First-principles data

At the r2SCAN+rVV10 level, O3 adsorbed on α-cristobalite SiO2(101) with 4.9 OCH3 per nm² (molecular adsorption, coverage 0.61 nm⁻²) (remark: not checked against measurements; at best metastable, as a reacted form is lower in r2SCAN+rVV10) shows an adsorption energy E_ads (negative = exothermic) of -0.27 eV. At the ωB97X-D3(BJ) level, the gas-phase ligand exchange MoH2(EtCp)2 + AlH3 → MoH3(EtCp) + AlH2(EtCp) shows an entropy change at 298 K and 1 bar from the separated reactants to the singlet activated complex of step 1 of 2 of -159.8 J/(mol K) and a ΔZPE‡ relative to separated reactants (singlet path, step 1 of 2) of 6.0 kJ/mol. According to r2SCAN+rVV10//rev-vdW-DF2, the decomposition SiIN(CH3)2* → N(CH3)2* + SiI* on Si/Ti-terminated C54-structured TiSi2(131) (axes a < b < c) (remark: not checked against measurements; a bond is so stretched that an adsorbate may be little more than its pieces) has a reaction energy with each species adsorbed separately of 0.35 eV. At the PBEsol on HSE06 geometries level, a C_{Al}-Mg_{Al} pair in alpha-Al2O3 (charge +2, spin 1, about C1 symmetry, nucleus: Mg with 6 O at 1.94 to 2.25 Å, part of the defect, 1.97 Å from the atom with the most spin) shows a spin-up minus spin-down electron count in the atom's Voronoi cell of -0.001 electrons.